Within PBEsol, Cd₄SSeTe₂ (P3m1) is found to have a volume per atom of 30.1 Å3/atom.

Within PET-MAD-S 1.6 (machine-learned potential), Ta₂VC₂Si (I4mm) (remark: without LO-TO splitting) is found to have a maximum zone-center phonon frequency (no LO-TO splitting) of 723 1/cm.

Within PET-OMat-S (machine-learned potential), iron disilicide (FeSi₂) (P4/mmm) (remark: without LO-TO splitting) is found to have a maximum zone-center phonon frequency (no LO-TO splitting) of 533 1/cm.

Within PBEsol, the magnesium palladium copper germanide MgPdCuGe (F-43m) is found to have a K_0 of 113 GPa.

Within PBEsol, the titanium phosphide Ti₃P (Pm-3n) is found to have a ΔH_f of -0.67 eV per atom.

Within PBEsol, Lu₆TeS₁₂ (R-3) is found to have a volume per atom of 22.0 Å3/atom.

Within PBEsol, Sc4AlGaN2 (P-6m2) is found to have a min. optical phonon freq. at Γ (imag. as negative) of 83.19 1/cm, an ab-plane electron-phonon resistivity at 300 K of 25.41 μΩ cm, an electron-phonon coupling constant λ of 0.620 and an electronic mean free path ℓ at 300 K of 4.045 nm.

the sodium magnesium mercury fluoride Na₂MgHgF₆ (R3) was studied in evGW0@r2SCAN, where its computed band gap equals 7.10 eV.

Within PBEsol, As₂Te₂Se (Immm) is found to have a computed band gap of 0.00 eV. When As2Te2Se (amorphous) is measured, the optical gap is 0.83 eV (298 K, photon energy where absorption coefficient is about 8 cm-1, optical transmission).

LuAuO2 (P63/mmc) was studied in mBEEF, where its ΔH_f equals -2.43 eV per atom.

Within WC, HfTiMoPt (P4mm) is found to have a DOS near E_F (about ±0.2 eV) of 0.708 states/eV per atom and an average band velocity magnitude at E_F of 3.548 10⁵ m/s.

Within WC, intermetallic Mg₂ScSn (P4/mmm) ((001) plane strained biaxially by +2.4%) is found to have a min. optical phonon freq. at Γ (imag. as negative) of 141.8 1/cm.